First-principles data

We ran LAK on r²SCAN geometries on an O atom (bonded to 2 In and 1 Zn; 3.02 Å from the defect) at an O vacancy holding one H (charge -1; as H on metal; the missing O was bonded to 1 In, 1 Ga and 2 Zn; nearest metals Ga at 1.9 Å, Zn at 2.0 Å, In at 2.2 Å, Zn at 2.7 Å and Ga at 3.5 Å) in a-InGaZnO4 at a low density of 5.53 g/cm³ (remark: such values missed their lab check; a learned potential made the glass; it may ionize in a larger cell; metals trap two of the electrons, and in HSE06 such forms are almost never as stable as charge +1) and found that its quadrupole coupling C_Q of ¹⁷O is 3.99 MHz.